Simulation summary

* Ta [Im$\bar{3}$m], step kink (step edge ∥ [1$\bar{1}$1]) on the (110) surface, unreconstructed, from the vicinal (17 14 -5) surface with kinks 12.3 Å apart and terraces 9.6 Å wide: PBEsol kink relaxation energy (unrelaxed minus relaxed) 206 meV, additional missing neighbours per kink compared with the unkinked step (within 3.41 Å) 1.33